First-principles data

When RuCo3Si4 [R3, #146] (+2% equibiaxial strain in (0001)) is calculated with GGA-PBE (remark: doubtful), the energy relative to the unstrained cell is 10.22 meV/atom. We ran DFT-LDA on pyrite-type MgO2 (+0.5% equibiaxial strain in (110)) and found that its energy relative to the unstrained cell is 0.299 meV/atom and its mean in-plane stress, positive in tension is 1.513 GPa. When Mn2CoAu [P4/mmm] (+5.4% shear strain between [110] and [001]) is calculated with CHGNet 0.3.0 (machine-learned potential) (remark: not the ground state), the energy relative to the unstrained cell is 4.749 meV/atom and the shear stress is 2.014 GPa. When Ti2HfO5 [Cm, #8] (-2.4% equibiaxial strain in (001)) is calculated with MACE-MPA-0 (machine-learned potential), the energy relative to the unstrained cell is 6.021 meV/atom and the mean in-plane stress, positive in tension is -3.956 GPa. We ran MACE-MPA-0+D3(BJ) (machine-learned potential) on Mo2S3Te [Imm2, #44] (+2.25% equibiaxial strain in (010), other strain components zero) and found that its energy relative to the unstrained cell is 15.69 meV/atom and its mean in-plane stress, positive in tension is 5.250 GPa. We ran PET-OMAD-S (machine-learned potential) on Ba2ZrTiO6 [P4/mmm, #123] (-1% equibiaxial strain in (110)) and found that its energy relative to the unstrained cell is 2.917 meV/atom and its mean in-plane stress, positive in tension is -3.524 GPa. When ZrMoN2 [P-6m2, #187] (+1% equibiaxial strain in (0001), other strain components zero) is calculated with PET-OMAD-S (machine-learned potential), the energy relative to the unstrained cell is 4.004 meV/atom and the mean in-plane stress, positive in tension is 5.865 GPa. When Pb2AlNbO6 [P4/mmm, #123] (+3.6% equibiaxial strain in (110), other strain components zero) is calculated with GGA-PBEsol, the energy relative to the unstrained cell is 36.98 meV/atom and the mean in-plane stress, positive in tension is 12.89 GPa. When Pb3ZrTi2O9 [Pm, #6] ([001] axis strained by +1.6%, remaining dimensions unchanged) is calculated with GGA-PBEsol, the energy relative to the unstrained cell is 2.116 meV/atom and the uniaxial stress, positive in tension is 3.056 GPa. We ran rigid-ion Morse (force field) on MgZnSiGeO6 [R3, #146] (+3% equibiaxial strain in (0001), other strain components zero) and found that its energy relative to the unstrained cell is 26.90 meV/atom and its mean in-plane stress, positive in tension is 14.09 GPa. We ran GGA-PBE on In3Na5O4 [Pmm2, #25] ([010] axis strained by +1%, remaining dimensions unchanged) and found that its energy relative to the unstrained cell is 0.183 meV/atom and its uniaxial stress, positive in tension is 0.510 GPa. When TaWGe2Si2 [C2/m] (+1% biaxial strain in the (010) plane) is calculated with PET-MAD-S 1.6 (machine-learned potential), the energy relative to the unstrained cell is 3.179 meV/atom and the mean in-plane stress, positive in tension is 3.424 GPa.